First-principles data

Q: What does DFT-PBEsol give for a Li-for-Co substitution in MnCo2Ge in Fm-3m (1 of 16 replaced)?
A: The energy of substitution is 0.40 eV.